We ran r2SCAN on HSE06 geometries on a nickel substitutional on silicon in zinc-blende silicon carbide (3C polytype, charge 0, spin 1, about Cs symmetry, nucleus: Ni with 4 C at 1.95 to 1.96 Å, part of the defect and with the most spin) (remark: transition-metal guests' couplings missed their lab check; the orbital term is left out, and may be large) and found that its b(⁶¹Ni) (A∥ = a_iso + 2b) is 22.6 MHz.

When a nickel substitutional on lanthanum in hexagonal lanthanum oxide [P-3m1] (charge 0, spin 3/2, about C3v symmetry, nucleus: Ni with 4 O at 1.86 to 1.94 Å, part of the defect and with the most spin) is calculated with PBEsol on HSE06 geometries (remark: transition-metal guests' couplings missed their lab check; the orbital term is left out, and may be large), the b(⁶¹Ni) (A∥ = a_iso + 2b) is 18.7 MHz.